Calculated properties

- NiGeO3 (R32): AM05 magnetic moment 0.40 μB/atom
- Mn2Rh3Ge (P63/mmc), using the Mn2Co3Ge cell parameters: HSE12s magnetic moment 1.52 μB/atom
- Mg4Ce2PtCu (Amm2), +3.38% [100]/[010] shear strain: PBEsol+SOC magnetic moment 0.18 μB/atom
- CoAgRu6 (P2/m): LDA (VWN) magnetic moment 0.16 μB/atom
- VSn4S10 (P-3m1): r2SCAN+D3(BJ) magnetic moment 0.07 μB/atom
- W3FeS4 (P-1): HSE12s magnetic moment 0.50 μB/atom
- VSn2PtSe8 (P3m1), -0.8% uniaxial deformation along [0001]: DFT-HSE06 magnetic moment 0.09 μB/atom
- NiWO4 (P2/c), (010) biaxial strain, ε = +1%: DFT-r2SCAN magnetic moment 0.33 μB/atom
- NiCo3Ag3Cu (P-4m2): DFT-PBEsol magnetic moment 0.68 μB/atom
- VMoO5 (P4/n): SCAN magnetic moment 0.14 μB/atom
- RbFeI3 (P63/mmc), 90° spin spiral: DFT-PBEsol magnetic moment 0.00 μB/atom
- Ti3VCrN5 (R3m), (0001) biaxial strain, ε = +1%: MGGAC magnetic moment 0.33 μB/atom
- NiCo4Ge2 (R-3m), +1.5% biaxial (0001) strain at constant perpendicular cell length: DFT-HSE06 magnetic moment 0.96 μB/atom
- Mg2Pt9Ir (P4/mmm): TM (remark: doubtful) magnetic moment 0.00 μB/atom
- Cs2KTiF6 (Fm-3m), -2.25% biaxial (111) strain at constant perpendicular cell length: MS-PBEl magnetic moment 0.10 μB/atom
- ScNi2Cd (Fm-3m), using the ScPd2Cd cell parameters: DFT-PBEsol magnetic moment 0.00 μB/atom
- FeO (P63mc), using the CoO cell parameters: AM05 magnetic moment 1.56 μB/atom
- MnFeGe2 (P4/mmm), -0.75% biaxial strain in the (100) plane: N12 magnetic moment 0.14 μB/atom
- VCo2Pb (Fm-3m): PBEsol+SOC magnetic moment 0.74 μB/atom
- L12 Fe3Ga, +1% uniaxial deformation along [110]: optB88-vdW+SOC magnetic moment 1.72 μB/atom
- Fe2PtNiN (P4/mmm), at 5 GPa: DFT-r2SCAN magnetic moment 1.31 μB/atom
- ScTiCu (Cmmm): DFT-r2SCAN (remark: doubtful) magnetic moment 0.25 μB/atom
- FeTe5 (Cmmm): rMS-RPBEl magnetic moment 0.27 μB/atom
- Ni3In (Pm-3m), +1.5% [001]/[110] shear strain: OFR2 magnetic moment 0.19 μB/atom